Calculated properties

Nb2VSe4(0 1 0) surface (C2/m), 3.4 Å film by LDA (remark: not the ground state; doubtful: it includes the strain energy of another functional's geometry) -> surface energy 1.01 J/m2
C15 TaCo2 (Fd-3m), Pt substituting for Ta, 1 in 8 by PBEsol -> substitution energy -0.43 eV
Cu2B2S3Se (C2), Pt incorporated on the Cu sublattice, 1 in 8 by r²SCAN -> lattice constant a 10.40 Å, lattice constant b 5.022 Å, lattice constant c 5.192 Å, mean distance from the doped site to its 4 nearest neighbours 2.371 Å, change in volume per atom 0.854 %
Sc3C (R-3m), neutral C vacancy, 36-atom cell by r²SCAN -> density of states within about 0.4 eV of the Fermi level 1.158 states/eV per atom
manganese aluminum boride MAB phase (Cmmm) by r²SCAN -> net moment 0.19 μB/atom
CaMgBi, (100) thin film, about 9 Å thick (on the ordered crystal's own axes) by r²SCAN -> calculated band gap 0.00 eV
Ni4Au3(1 0 0) surface (I4/mmm), 4.1 Å film by HSE06 (remark: doubtful: the cells may be in different spin or electronic states, so their differences needn't come from the stated change) -> density of states within about 0.2 eV of the Fermi level 0.288 states/eV per atom, spin polarisation near the Fermi level -5.84 %, largest spin moment on one atom 1.130 μB
IrPtSi (F-43m), (110) surface, 6.0 Å film by r²SCAN (remark: doubtful) -> density of states within about 0.2 eV of the Fermi level 0.597 states/eV per atom
MnAu5Cu (P4/mmm) by r²SCAN -> lattice constant a 4.127 Å, lattice constant c 7.045 Å
Pd3Se2(0001) surface (R32), 7.8 Å film by r²SCAN -> density of states within about 0.2 eV of the Fermi level 0.925 states/eV per atom
K2Li2RhO4 (C2/m), F substituting for O (3-fold site), 1 in 16 by r2SCAN+D3(BJ) -> net spin moment of the cell 3 μB, largest spin moment on one atom 0.560 μB
CrB-type nickel monoboride by r²SCAN -> lattice constant a 2.917 Å, lattice constant b 7.310 Å, lattice constant c 2.964 Å, density 7.305 g/cm³, mean distance to the nearest neighbour 1.935 Å, shortest distance between two atoms 1.784 Å; vs observed: a = 2.93 Å (oC8, on the paper's own axes), density = 7.13 g/cm³ (CrB type)